Task: estimate the r²SCAN+rVV10 result for orthorhombic Cd2InN (space group Cmcm, No. 63).
Answer: calculated band gap 0.00 eV

Task: estimate the HSE06@PBE result for CdHgZn2S4 (space group P3m1) (+2% biaxial strain in the (10-10) plane).
Answer: calculated band gap 1.62 eV

Task: estimate the DFT (PBEsol) result for WRh (space group P-6m2).
Answer: calculated band gap 0.00 eV
Experiment gives WRh (phase not stated) a band gap of 0 eV (a metal, no gap).

Q: What does GW (G₀W₀@PBE) give for CsCl-type CsI (space group Pm-3m, No. 221)?
A: The calculated band gap is 5.57 eV.
In experiments on it, the band gap is 6.1 eV (CsCl type).

Q: What does r²SCAN+D3(BJ) give for trigonal ordered SnS1.5Se0.5 (space group P3m1, No. 156) (at p = 1.5 GPa)?
A: The calculated band gap is 0.87 eV.

Q: What does WC give for Hf2NbNiSi4 (space group Pm)?
A: The calculated band gap is 0.00 eV.

Task: estimate the r²SCAN+SOC result for monoclinic ordered Si0.5Ge0.5 (space group C2/m, No. 12).
Answer: calculated band gap 0.69 eV
Experiment gives Si0.5Ge0.5 (alloy, amorphous) an optical gap of 1.43 eV (film, hydrogenated a-Si,Ge:H, about 50 at.% Ge, magnetron sputtered, Tauc plot).

Task: estimate the TPSS result for tetragonal GeSc2Se2Te2 (space group I-4m2, No. 119).
Answer: calculated band gap 0.16 eV

Task: estimate the DFT-LDA result for orthorhombic GeSc2SeTe3 (space group Imm2, No. 44) (uniaxially strained by +1.5% along [010]) (remark: doubtful: the gap is so narrow that the bands may be crossed or inverted).
Answer: calculated band gap 0.04 eV

Task: estimate the HSEsol result for Y3Sc2InN6 (space group P2/m) (+1.5% uniaxial strain along [100], other dimensions held).
Answer: calculated band gap 1.55 eV

Q: What does DFT-LDA give for monoclinic Zr3NbMo2N6 (space group Cm, No. 8)?
A: The calculated band gap is 0.00 eV.

Task: estimate the HSE06@PBE result for trigonal ordered In0.75Ga0.25Se0.5S0.5 (space group P3m1, No. 156) ((0001) biaxial strain, ε = +4.5%) (remark: doubtful: the step to a band edge, which was taken from another method's bands, may not hold here).
Answer: calculated band gap 0.00 eV

Q: What does HSE06 hybrid DFT give for tetragonal ordered Mg0.75Zn0.25O (space group P4/mmm, No. 123) (at p = 5 GPa)?
A: The calculated band gap is 4.66 eV.

Q: What does HSE06@PBE give for monoclinic ordered Si0.5Ge2.5N4 (space group Pm, No. 6) ((010) biaxial strain, ε = -0.75%)?
A: The calculated band gap is 4.17 eV.

Task: estimate the HSE06@PBE result for monoclinic PtBrCl (space group Cc, No. 9).
Answer: calculated band gap 2.05 eV

Q: What does SCAN give for hexagonal ordered W0.5Mo0.5STe (space group P-6m2, No. 187)?
A: The calculated band gap is 0.00 eV.